## perovskite SrTiO<sub>3</sub>:Zr (5 Zr_Ti per 8 f.u.), SG P1, 1 SQS cell, unstressed, pc axes a ≤ b ≤ c
DFT-LDA results
remark: the same calculation in r2SCAN+rVV10 missed its lab check; the cell is polar, so this may be a frozen ferroelectric's response; omits the quantum motion that keeps real SrTiO3 non-polar
soft-mode fraction of the ionic dielectric constant along a: 0.12